DFT results

compound, case, theory, remark, separation between the attacked Se and the departing Se [Å], distance of the molecule's oxygen atom from the attacked selenium atom [Å], separation between the incoming molecule's O and the transferred H [Å], distance d(Se–H) between the leaving and transferred atoms [Å]
amorphous As2Se3, "reaction Se-Se + H2O → Se-OH + H-Se of one molecule with one Se-Se bond, at one 2.36 Å bond picked for a low product, with the attacked Se bonded to 1 Se and 1 As, and the leaving Se to 1 Se and 1 As at an angle of 108° to the bond, in the product", r2SCAN+rVV10, a learned potential made the glass, 2.87, 1.88, 5.01, 1.48